Calculated properties

Calculations on Ga4Ba2PSe7 in C222 (small pair separation) with HISS (remark: doubtful) yield a theoretical largest eigenvalue gap in the neighborhood of the Fermi level of 1.120 eV.